First-principles data

Crystal, Symmetry, System, Theory, Remark, Work function [eV]
Ag8Sb, I4/mmm, "(100) surface, 13.0 Å film", DFT-PBEsol, -, 4.21
Mn2VS4, C2/m, "(0 0 1) facet, film 10.4 angstroms in thickness", DFT (r2SCAN), -, 5.24
tantalum phosphide (TaP), I41md, "(1 0 0) facet, film 6.6 angstroms in thickness", DFT-PBEsol, -, 4.90
VAu3, P4/nmm, "(1 1 0) facet, film 6.6 angstroms in thickness", DFT (r2SCAN), doubtful, 4.93
TaVW4, P4/mmm, "(1 1 0) facet, film 4.4 angstroms in thickness", DFT-PBEsol, -, 4.73
SrRu2Ge2, I4/mmm, "(1 0 1) facet, film 7.9 angstroms in thickness", DFT-PBEsol, -, 4.53
Pd2Cu2InSn, I4mm, "(100) surface, 3.8 Å film", DFT-PBEsol, -, 4.58
MoPd5, Cmmm, "(0 1 0) facet, film 11.6 angstroms in thickness", MS-B86bl, -, 4.40
Rh5Cu, P4/mmm, "(1 0 1) facet, film 5.2 angstroms in thickness", hybrid DFT (HSE06), -, 4.80
La4Y4Sc, I4/mmm, "(0 0 1) facet, film 7.6 angstroms in thickness", DFT (r2SCAN), -, 2.79
CdO, P63/m, "(10-10) surface, 4.9 Å film", DFT-PBEsol, -, 4.53
NbMo4SSe9, -, "neutral Se vacancy (site 2 of 5) in a sheet, 30-atom cell", DFT (r2SCAN), doubtful, 5.52
YNi2Cu4, I4/mmm, "(101) surface, 11.3 Å film", DFT (r2SCAN), -, 4.61
Zr2NbSe6, -, "I atom occupying a Se lattice site (I_Se) (next to 1 Nb and 2 Zr) in a sheet, 1/18 substitution", HSEsol, doubtful, 4.99
La2PTe, R3m, "(11-20) facet, film 8.5 angstroms in thickness", BEEF-vdW, -, 3.19
Y5Ir2, -, "(001) film, about 7 Å thick", HSE12+SOC, -, 3.04